crystal & space group & functional & remark & result \\
\hline
(H$_3$O)Fe$_2$O(AsF$_5$)(AsF$_6$)$_3$F$_2$ & No. 12 & r²SCAN+U+rVV10 & - & ΔE vs. competing phases 38 meV atom⁻¹ \\
YCoMnF$_7$ & No. 14 & r²SCAN+U & - & ΔE vs. competing phases 12 meV atom⁻¹ \\
ordered K$_{0.5}$Li$_{0.5}$O & No. 67 & DFT (r2SCAN) & - & ΔE vs. competing phases 50 meV atom⁻¹ \\
Mg2Fe2Se5 & P2/c & r²SCAN+rVV10 & - & ΔE vs. competing phases 51 meV atom⁻¹; density of states at the Fermi level 0.34 per eV per atom \\
HfOsIrGa & No. 216 & r²SCAN+rVV10 & with spin-orbit coupling & ΔE vs. competing phases 40 meV atom⁻¹ \\
LuCuO3 & P6122 & r²SCAN+U & - & ΔE vs. competing phases 81 meV atom⁻¹ \\
LiHgInSb$_2$ & No. 160 & r²SCAN+rVV10 & with spin-orbit coupling & ΔE vs. competing phases 42 meV atom⁻¹ \\
AgCuRhTiO$_4$ & No. 6 & r²SCAN+U & - & ΔE vs. competing phases 73 meV atom⁻¹; density of states at the Fermi level 0.10 per eV per atom \\
Ti3RuGa2Ge3 & P1 & DFT (r2SCAN) & - & ΔE vs. competing phases 48 meV atom⁻¹; density of states at the Fermi level 0.35 per eV per atom \\
Rh$_4$O$_3$ & No. 155 & DFT (r2SCAN) & - & ΔE vs. competing phases 73 meV atom⁻¹; density of states at the Fermi level 0.40 per eV per atom \\
SnMo3SiN5 & P-3 & r²SCAN+rVV10 & - & ΔE vs. competing phases 39 meV atom⁻¹; cohesive energy E$_c$ 5.76 eV/atom; density of states at the Fermi level 0.09 per eV per atom \\
Mn$_3$FeB$_{16}$ & No. 10 & DFT (r2SCAN) & - & ΔE vs. competing phases 3 meV atom⁻¹; density of states at the Fermi level 0.08 per eV per atom \\
Ti$_2$Ni$_4$P$_3$ & No. 6 & r²SCAN+rVV10 & - & ΔE vs. competing phases 1 meV atom⁻¹; cohesive energy E$_c$ 5.41 eV/atom; density of states at the Fermi level 0.54 per eV per atom \\
(ClOF$_3$)(ClF$_3$) & No. 19 & r²SCAN+rVV10 & - & ΔE vs. competing phases 15 meV atom⁻¹ \\
Mo$_7$C$_2$ & No. 36 & DFT (r2SCAN) & - & ΔE vs. competing phases 97 meV atom⁻¹; cohesive energy E$_c$ 6.06 eV/atom; density of states at the Fermi level 0.60 per eV per atom \\
Ni$_3$Fe$_5$AlCr$_3$O$_{15}$N & No. 8 & DFT (r2SCAN) & - & ΔE vs. competing phases 24 meV atom⁻¹ \\